crystal	case	functional	net spin on the atom (in its Voronoi cell) [electrons]
diamond cubic Si	monovacancy complexed with Li at an interstitial site, charge +1, spin 1, about Cs symmetry, nucleus: Si with 3 Si at 2.32 to 2.36 Å and 1 Li at 2.54 Å, 4.26 Å from the atom with the most spin	r²SCAN on HSE06 geometries	0.322